Compound	Space group	Functional	Energy of mixing ΔE_mix (reference states: TaMoN and TaWN, both in space group P4/nmm) [meV/atom]
Ta2MoWN2	P4mm	RPA@r2SCAN	-2.368